* tetragonal CuThNTe (P4/nmm): r²SCAN+rVV10 ρ_calc 9.09 g/cm3, energy relative to competing phases 10 meV atom⁻¹, energy of cohesion 5.78 eV atom⁻¹
* NaB2AsO6 (Fdd2): DFT (r2SCAN) ρ_calc 3.35 g/cm3, energy relative to competing phases 101 meV atom⁻¹, energy of cohesion 5.35 eV atom⁻¹
* hexagonal CsPt2Pb (P63/mmc): r²SCAN+rVV10 ρ_calc 9.89 g/cm3, energy of cohesion 4.16 eV atom⁻¹, DOS at EF 0.32 per eV per atom
* monoclinic Na2CN2 (C2/m): DFT (r2SCAN) ρ_calc 2.24 g/cm3, energy relative to competing phases -161 meV atom⁻¹, energy of cohesion 4.45 eV atom⁻¹
* triclinic Cs3IrF6 (P-1): DFT (r2SCAN) ρ_calc 5.58 g/cm3, energy relative to competing phases 1 meV atom⁻¹, energy of cohesion 3.95 eV atom⁻¹
* trigonal K2NaTlV2O6F2 (P-3m1): DFT (r2SCAN) ρ_calc 3.92 g/cm3, energy of cohesion 4.83 eV atom⁻¹
* tetragonal ThNi2B2C (I4/mmm): DFT (r2SCAN) ρ_calc 9.26 g/cm3, energy of cohesion 6.39 eV atom⁻¹, DOS at EF 0.54 per eV per atom
* cubic CrCo3 (Pm-3m), ISPIN = 1: DFT (PBE) ρ_calc 9.02 g/cm3, energy of cohesion 4.74 eV atom⁻¹, DOS at EF 1.39 per eV per atom
* YHf4Bi (Cmcm): DFT (r2SCAN) ρ_calc 11.38 g/cm3, energy relative to competing phases 65 meV atom⁻¹, energy of cohesion 5.62 eV atom⁻¹, DOS at EF 0.95 per eV per atom
* tetragonal PbSnO2 (P4mm): r²SCAN+rVV10 ρ_calc 8.07 g/cm3, energy of cohesion 4.40 eV atom⁻¹
* L12 TaCo3 (Pm-3m): DFT (PBE) ρ_calc 12.36 g/cm3, energy relative to competing phases 7 meV atom⁻¹, energy of cohesion 6.04 eV atom⁻¹, DOS at EF 0.83 per eV per atom; vs measured: density = 12.25 g/cm³ (α, Cu3Au type, X-ray density, metastable phase, X-ray diffraction)
* trigonal Ba5Ni3Ti2O15 (P-3m1): r²SCAN+U ρ_calc 6.30 g/cm3, energy relative to competing phases 27 meV atom⁻¹